Simulation summary

Within revTPSS, a neutral Ga-on-Mg antisite (next to 8 Au, 2 Ga and 4 Mg) in Mg5Au6Ga (C2/m) (24-atom cell, from the pure elements) (remark: doubtful: it includes the strain energy of another functional's geometry) is found to have an E$_f$ of 0.8 eV.

Within DFT-HSE06, monoclinic Cs$_2$CdGeS$_2$O$_2$ (C2, #5) is found to have a ⟨d$_{NN}$⟩ for O of 1.753 Å and a ⟨d$_{NN}$⟩ for S of 2.226 Å.

Within HISS, a (1 0 0) slab of tetragonal LuAgTe$_2$ (P-42$_1$m, #113) (6.9 Å film) is found to have an IP of 6.3 eV.

A neutral Bi vacancy (site 1 of 3) in Ba2YAg3Bi4 (P-4m2) (30-atom cell) was studied in r2SCAN+SOC, where its near-Fermi-level density of states (DOS, window half-width ≈ 0.4 eV) equals 0.420 states/eV per atom.